First-principles data

With HSE, we obtain for Mg2CdZnSe4 [P-4m2] (+1% biaxial strain in the (110) plane) a computed Eg^dir of 2.601 eV.
With PET-MAD-S 1.6 (machine-learned potential), we obtain for Ga2 In1 Zn1 [R3̄m, #166] (remark: without LO-TO splitting) a highest-frequency Γ mode without LO–TO splitting of 195 cm^-1.
With r²SCAN, we obtain for Cd3 Hg3 S4 Te2 [P3m1, #156] (remark: doubtful) a lattice thermal conductivity (κxx + κyy + κzz)/3 at 300 K of 0.792 W/m·K, a c-axis component of the lattice thermal conductivity tensor at 300 K of 0.353 W/m·K and an average κL at 300 K (isotopically pure) of 0.800 W/m·K.
Calculations on In2 La1 O6 Sc1 [R3̄, #148] with r²SCAN yield a unit-cell edge length a of 5.529 Å, a length of lattice vector c of 17.16 Å, a crystallographic density Dx of 5.586 g cm⁻³, a mean nearest-neighbour distance of 2.151 Å, a shortest In–neighbor distance in the first coordination shell of 2.114 Å and a maximum first-shell bond length around indium of 2.301 Å.
Calculations on I6 Li2 Te1 [R3̄, #148] with rVV10 yield an elastic tensor component C13 of 10.01 GPa, an elastic tensor component C33 of 25.82 GPa, an elastic tensor component C44 of 7.35 GPa and a Poisson's ratio (Voigt–Reuss–Hill average) of 0.275.
Calculations on Al2 Co1 Cu1 [Cmme, #67] (same cell size and shape as IrCuAl₂) with DFT-LDA yield a computed electronic band gap of 0.00 eV.
Calculations on Al1 As1 Ga3 N3 [Pm, #6] ((001) biaxial strain, ε = +2.4%) with r²SCAN yield a mean density of states in a window of roughly ±0.2 eV centred on EF of 0.029 states/eV per atom, a strain energy of 13.52 meV/atom and an average in-plane stress (σxx + σyy)/2 (tensile > 0) of 6.516 GPa.
Calculations on Sr2TlTaO6 [Fm-3m] with r²SCAN yield a formation enthalpy of -2.60 eV per atom.
Calculations on Ga1 In3 N5 Sc1 [R3m, #160] with DD-r2SCANH yield a computed Eg^dir of 1.595 eV.
With r²SCAN, we obtain for thallium(I) orthovanadate [Imm2, #44] (uniaxial strain ∥ [100]: +0.75%) (remark: without LO-TO splitting) a highest-frequency Γ mode without LO–TO splitting of 832 cm^-1.
Calculations on C1 Mo1 Nb1 Ru1 [P6̄m2, #187] with DFT-LDA yield a mean density of states in a window of roughly ±0.2 eV centred on EF of 0.590 states/eV per atom.
When Co (P63/mmc) is measured, the saturation moment per atom is 1.7 μB (bulk). Calculations on cobalt metal [Pm3̄n, #223] with AM05 yield a magnetic moment of 1.71 μ_B/atom.
Calculations on F1 Na2 Sb1 Sr1 [P4/mmm, #123] with PET-MAD-S 1.6 (machine-learned potential) yield an arithmetic mean of the Voigt and Reuss shear moduli of 34.41 GPa, a Young's modulus E in the Hill approximation of 80.22 GPa, an elastic tensor component C11 of 99.00 GPa, an elastic tensor component C12 of 12.59 GPa, an elastic tensor component C13 of 13.66 GPa and an elastic tensor component C33 of 82.89 GPa.
Calculations on O3 Pt1 Sr1 [P6₃mc, #186] (same cell size and shape as SrNiO₃) with r²SCAN yield a lowest zone-centre optic mode frequency (negative when imaginary) of -36.40 cm^-1.
Calculations on LaTaO4 [I41/amd] with HSE yield a computed Eg^dir of 6.176 eV.
With r²SCAN, we obtain for O6 Sb2 Sn1 Sr1 [R3, #146] (remark: doubtful) a volume of 18.1 Å³/atom.